DFT results

crystal; symmetry; theory; E_f [eV per atom]
orthorhombic intermetallic Au₃Ag₂; Immm; r²SCAN; -0.07
Li3AgSr4As4; I-42m; LDA; -1.07
orthorhombic In₄GaP₄Bi; Imm2; r²SCAN; -0.27
tetragonal Ag₂CdPbTe₄ (silver cadmium lead telluride); I4̄2m; SevenNet-l3i5 (machine-learned potential); -0.19
tetragonal La₃MgN (lanthanum magnesium nitride); P4/mmm; PBEsol; -0.61
orthorhombic Hf₂V₂CN₂; Imm2; r²SCAN; -1.09
orthorhombic Ca₂CdAsSb; Cmc2₁; optPBE-vdW; -0.91
monoclinic intermetallic Sr₂CdIn₃; Cm; HSE06; -0.50